RhNiAl$_2$ (P4/mmm) / DFT-PBE / lowest optical phonon at the zone centre (negative if imaginary) 145.5 cm⁻¹
YGaAlN$_3$ (P2$_1$) / DFT-PBE / lowest optical phonon at the zone centre (negative if imaginary) 132.0 cm⁻¹
MnCoB$_4$ (Pmm2) / PET-OMat-S (machine-learned potential) / lowest optical phonon at the zone centre (negative if imaginary) 229.8 cm⁻¹
BiSbSTe$_2$ (R3m) / PET-OMAD-S+D3(BJ) (machine-learned potential) / lowest optical phonon at the zone centre (negative if imaginary) 24.10 cm⁻¹
PdSeS (P2$_1$/c) / DFT-PBEsol / lowest optical phonon at the zone centre (negative if imaginary) 17.33 cm⁻¹
Zn$_3$SeTe$_2$ (Imm2) / DFT-PBEsol / lowest optical phonon at the zone centre (negative if imaginary) 48.13 cm⁻¹
ordered Sn$_{0.5}$Ge$_{0.25}$Si$_{0.25}$ (R3m) / MACE-MPA-0 (machine-learned potential) / lowest optical phonon at the zone centre (negative if imaginary) 47.01 cm⁻¹
NiAgIn$_3$ (P3m1) / MACE-MPA-0 (machine-learned potential) / lowest optical phonon at the zone centre (negative if imaginary) 70.42 cm⁻¹
Ta$_2$W$_2$CN$_3$ (Imm2) / PET-OMat-S (machine-learned potential) / lowest optical phonon at the zone centre (negative if imaginary) 135.9 cm⁻¹
beta-InSe / r2SCAN+D3(BJ) / lowest optical phonon at the zone centre (negative if imaginary) 16.80 cm⁻¹
FeCo2Ni3 (C2/m) / PET-OMat-S (machine-learned potential) / lowest optical phonon at the zone centre (negative if imaginary) 130.9 cm⁻¹
ScNb$_2$VB$_4$ (Amm2) / DFT-PBE / lowest optical phonon at the zone centre (negative if imaginary) 209.8 cm⁻¹